Calculated properties

Formula, Space group, expt., Functional, E_f [eV atom⁻¹]
MgTiNi2Bi2, P-4m2, -, r²SCAN, -0.3
Ce12Ni2Sn3, "I4/mmm, tetragonal", -, r²SCAN, -0.4
β-chromium oxyhydroxide, "Pmn21, orthorhombic", Cr2O3(H2O) (phase not stated): formation enthalpy = -360 kcal/mol (298 K), r2SCAN+U+rVV10, -1.9
BiZnF6, R-3, -, PBEsol, -2.1